| crystal | case | functional | remark | result |
|---|---|---|---|---|
| amorphous Si<sub>3</sub>N<sub>4</sub> with surface densities of 4.3 NH<sub>2</sub> and 4.3 NH per nm² | reaction CCTBA → Co2(CO)5(C6H10)* + CO (CCTBA = dicobalt hexacarbonyl tert-butylacetylene), surface cell area 1.16 nm², p = 10 Pa | transition-state theory on rev-vdW-DF2//r2SCAN+rVV10 | not checked against measurements; a lower, reacted state exists; its edge-sharing tetrahedra may be unusually reactive; one patch of a glass that a learned potential made; the reference surface relaxed to a lower form; the slab has a lower form | E<sub>a</sub> for desorption of the gaseous product (Arrhenius, 250 °C) 0.13 eV; decadic logarithm of the rate constant for release of the gaseous product from the surface in s⁻¹ at 250 °C 12.8 |
| amorphous InGaZnO<sub>4</sub> with 6.9 OH/nm² | reaction O-H* + Ru(tmm)(CO)3 → O-Ru(CO)3(tmm·H)* (Ru(tmm)(CO)3 = tricarbonyl(trimethylenemethane)ruthenium) at a full inhibitor layer of aniline (bound by aniline + OH* → C6H6N* + H2O; 4.3 per nm²), less one molecule per cell,, simulation cell cross-section 1.16 nm² | r2SCAN+rVV10 | one patch of a glass that a learned potential made; the slab has a lower form | Bader charge of the reacting O atom at the transition state -1.16 e; Bader charge of the reacting H atom at the transition state 0.41 e; Bader charge of the reacting Ru atom at the transition state 1.05 e; Bader charge of the reacting C atom at the transition state -0.17 e |